r2SCAN+rVV10 run on KHTe2O6F2 (P1) finished: bulk elastic modulus = 27 GPa
GGA-PBEsol run on cubic sodium tungsten bronze (NaWO3) finished: bulk elastic modulus = 226 GPa
r²SCAN run on NiZn3 (I4/mmm) finished: bulk elastic modulus = 134 GPa
r²SCAN run on LiMg4RhF12 (I4_1md) finished: bulk elastic modulus = 89 GPa
r²SCAN run on Rb3Ti8N12 (P-3m1) finished: bulk elastic modulus = 132 GPa
r2SCAN+rVV10 run on In6Se7 (P2_1/m) finished: bulk elastic modulus = 42 GPa
r²SCAN run on CaAg6O8 (Fm-3m) finished: bulk elastic modulus = 110 GPa
r²SCAN run on TaCoGe (F-43m) finished: bulk elastic modulus = 206 GPa